Calculated properties

1. Cd2HgSSe2 (space group Cmc21): PET-MAD-S 1.6 (machine-learned potential) lowest ω_opt(Γ) (< 0 if imaginary) 27.58 cm⁻¹
2. tetragonal TiCo2Al3 (space group P4/mmm, No. 123): HSE lowest ω_opt(Γ) (< 0 if imaginary) 160.3 cm⁻¹
3. tetradymite (Bi2Te2S) (space group R-3m), +1.12% shear strain between [1-100] and [0001]: r2SCAN+rVV10 lowest ω_opt(Γ) (< 0 if imaginary) 35.80 cm⁻¹
4. orthorhombic Ti5Cu (space group Cmmm, No. 65): r²SCAN lowest ω_opt(Γ) (< 0 if imaginary) -101.1 cm⁻¹
5. beta-MoGe2 (space group I4/mmm, No. 139), +1.5% shear deformation between [001] and [100]: GGA-PBEsol lowest ω_opt(Γ) (< 0 if imaginary) 191.3 cm⁻¹
6. monoclinic In2GaAlAs3P (space group Cm, No. 8), ε_biax = -2% in the (001) plane: r²SCAN lowest ω_opt(Γ) (< 0 if imaginary) 49.29 cm⁻¹
7. Heusler MnFe2Si, ε_biax = -0.8% in the (110) plane: r²SCAN lowest ω_opt(Γ) (< 0 if imaginary) 261.7 cm⁻¹
8. cubic NaPbIrH6 (space group F-43m, No. 216): DFT-LDA lowest ω_opt(Γ) (< 0 if imaginary) 72.30 cm⁻¹